Calculated properties

Calculations on ordered In$_{0.5}$Al$_{0.5}$As (R3m, rhombohedral) with DFT-r2SCAN yield a volume of 25.6 Å³/atom.
Calculations on SrMg$_2$As$_2$ (P-3m1, trigonal) with DFT-r2SCAN yield a volume of 25.0 Å³/atom.
Calculations on NaSr2UF8 (I4/mmm, tetragonal) with r2SCAN+U yield a volume of 15.7 Å³/atom.
With DFT-r2SCAN, we obtain for Sc$_{10}$Al$_4$O$_3$ (I4/mmm, tetragonal) a volume of 17.9 Å³/atom.